gaseous AuF2, name: gold difluoride
functional: B2GP-PLYP-D3(BJ)//ωB97X-D3(BJ)
remark: not checked against measurements; an electronic state is unsure; not a one-electron transition, so may not be a spectrum's first strong band
VIE: 12.16 eV